Calculated properties

Calculations on a substitutional Sn impurity at the Sb site (Sn_{Sb}) (site 2 of 3) in SbS in P-3m1 (1/24 substitution) with optB88-vdW (remark: doubtful: it includes the strain energy of another functional's geometry) yield a substitution energy E_sub of -0.40 eV.

Calculations on a substitutional N impurity at the C site (N_{C}) in LaPt₂B₂C in I4/mmm (1/5 substitution) with r²SCAN+SOC (remark: doubtful: it includes the strain energy of another functional's geometry) yield a substitution energy E_sub of -1.79 eV.

Calculations on LaPd₂Sn₂ in C2/m with DFT-r2SCAN yield a ΔEf of -0.84 eV per atom.

With DFT-HSE06, we obtain for Mg3Cd2HgS6 in P3m1 a computed maximum bandgap in the neighbourhood of the Fermi energy of 2.067 eV and a computed E_LUMO − E_HOMO of 2.067 eV.

Calculations on the (110) surface plane of Fe₃AlSi₂ in P4/mmm (7.8 Å thick film) with DFT-r2SCAN yield a density of states within about 0.2 eV of the Fermi energy of 0.566 states/eV per atom, a spin polarization near EF of -31.77 % and a largest local spin magnetic moment μ_spin of 2.240 μB.

With DFT-r2SCAN, we obtain for the neutral N interstitial (Nᵢ) in CaFe₂Al₃ in Cmcm (24-atom host supercell) a density of states within about 0.4 eV of the Fermi energy of 0.466 states/eV per atom, a spin polarization near EF of -17.74 %, a total spin moment per cell of 13.09 μB and a largest local spin magnetic moment μ_spin of 1.926 μB.

Calculations on HfNbCN in P3m1 with r²SCAN+SOC yield a density of states within about 0.2 eV of the Fermi energy of 0.278 states/eV per atom.

With EAM (force field), we obtain for TiCuNi4 in R3m a shear sound speed (polycrystalline) of 2.766 km s⁻¹ and a θD from elastic constants of 397.8 K.

With DFT-HSE06, we obtain for the (010) surface plane of TaRuSi in Pnma (7.7 Å thick film) a WF of 4.72 eV.

Calculations on the (001) surface of RhSn4 in I41/acd (17.4 Å film) with PET-MAD-S 1.6 (machine-learned potential) yield a specific surface energy of 0.58 J/m2.

Calculations on a neutral Mo-on-Ta antisite in Ta2NbMo3 in P4/mmm (24-atom cell, from the pure elements) with DFT-r2SCAN yield an E_form of 0.20 eV.

Calculations on the (100) surface plane of Rh₃In in Pmmn (4.5 Å thick film) with PET-OMAD-S (machine-learned potential) yield a specific surface energy of 1.49 J/m2.

Calculations on Ni₆SnGeSe₈ in Imm2 with DFT-PBEsol yield a computed energy band gap of 0.00 eV.

With DFT-r2SCAN, we obtain for the (010) surface of CsHO in Pnma (8.6 Å film) an electron affinity of 0.45 eV.

With DFT-PBEsol, we obtain for Ba₂Hf₃O₈ in C2/m (remark: doubtful) a harmonic mean of the directional hole effective masses of 2.774 m_e.

Calculations on the (100) surface plane of YbAg₂Si₂ in I4/mmm (8.3 Å thick film) with HISS (remark: doubtful: it includes the strain energy of another functional's geometry) yield a specific surface energy of 1.17 J/m2.

Calculations on the (100) surface plane of Ca₄BiTe₂Br in I4/mmm (6.3 Å thick film) with GAM yield a valence band maximum below the vacuum level of 4.20 eV.

With DFT-PBEsol, we obtain for the neutral H interstitial (Hᵢ) in PbSnSTe in P-1 (32-atom host supercell) a computed E_LUMO − E_HOMO of 0.000 eV.

With MS-B86bl, we obtain for a neutral missing Ta atom (v_{Ta}) in Ta₂RhC in R-3m (28-atom cell, chemical potentials of the pure elements) (remark: doubtful: it includes the strain energy of another functional's geometry) an E_form of 3.66 eV.

Calculations on a substitutional Te impurity at the As site (Te_{As}) in BeZnGe₂As₄ in I-42m (1/16 substitution) with DFT-r2SCAN (remark: doubtful) yield a substitution energy E_sub of 0.66 eV.

With TPSS, we obtain for a substitutional Ga impurity at the Ge site (Ga_{Ge}) (next to 3 Ir and 6 Mg) in MgIrGe in P-62m (1/9 substitution) (remark: doubtful: it includes the strain energy of another functional's geometry) a substitution energy E_sub of 0.13 eV.

With DFT-HSE06, we obtain for a neutral missing K atom (v_{K}) in KRuO₃ in R-3 (70-atom cell, chemical potentials of the pure elements) (remark: doubtful: it includes the strain energy of another functional's geometry) an E_form of 2.17 eV.

With DFT-HSE06, we obtain for a neutral N vacancy (site 1 of 4) in GaAl7N4P4 in Cm (48-atom cell) (remark: doubtful: the moment doesn't fit the electron count, so bands are partly filled on this k-mesh) a computed maximum bandgap in the neighbourhood of the Fermi energy of 0.227 eV, a computed E_LUMO − E_HOMO of 0.000 eV, a total spin moment per cell of 2 μB and a largest local spin magnetic moment μ_spin of 0.077 μB.

Calculations on a substitutional In impurity at the Tl site (In_{Tl}) in LiTlZnSe₂ in P3m1 (25% In doping) with LAK yield a computed maximum bandgap in the neighbourhood of the Fermi energy of 1.202 eV and a computed E_LUMO − E_HOMO of 1.202 eV.